MgO (Fm-3m), Na on Mg's site next to Na on Mg's site, charge 0, spin 1, about D2h symmetry | PBEsol on HSE06 geometries (remark: HSE06, which gave the structure, may spread the hole too far; not a gapped ground state in this method) | summed spin population Σρ(Mg) -0.03 electrons | summed spin population Σρ(Na) 0.01 electrons | summed spin population Σρ(O) 2.02 electrons
α-quartz SiO2 (P3221), Mg on Si's site next to Mg on Si's site, charge -1, spin 1/2, about C1 symmetry | PBEsol on HSE06 geometries | summed spin population Σρ(Mg) 0.00 electrons | summed spin population Σρ(O) 0.99 electrons | summed spin population Σρ(Si) 0.01 electrons